A neutral S atom on As's site in bare InAs(110) (1.57 nm² cell) was studied in r2SCAN+rVV10, where its S Bader charge, top atomic layer equals -0.96 e, its second-layer S Bader charge equals -0.99 e, its Bader charge of the S atom in the third atomic layer equals -0.99 e, its Bader charge of S in layer 4 equals -0.98 e and its S Bader charge, sixth atomic layer equals -0.99 e.